compound & symmetry & case & functional & DOS within ~0.4 eV of E$_{F}$ [states/eV per atom] \\
\hline
AlY$_{2}$Zn & P4/mmm, No. 123 & - & vdW-DF2 & 0.680 \\
Al$_{4}$NiRh$_{2}$ & R-3m, No. 166 & neutral V$_{\mathrm{Ni}}$, supercell of 28 atoms & r2SCAN+rVV10 & 0.301 \\